HSE06 on r2SCAN geometries run on In-Ga-Zn oxide (amorphous, 4:2:3 metal atomic ratio), In atom (neighbours O at 2.07, 2.12, 2.13, 2.16 and 2.34 Å; nearest metal Zn at 3.11 Å; 5.35 Å from the defect) at an O vacancy holding one H (charge 0; as H on metal; the missing O was bonded to 3 In; nearest metals In at 2.1 Å, In at 2.2 Å, In at 2.3 Å, Ga at 3.0 Å and Zn at 3.4 Å) (remark: a learned potential made the glass; it may ionize in a larger cell; this form is never the stable one in HSE06) finished: l = 0 component of the spin population in the atom's PAW augmentation sphere = 0.004 electrons, p-orbital spin population in the atom's PAW sphere = 0.000 electrons, spin-up minus spin-down d occupation in the atom's PAW sphere = 0.001 electrons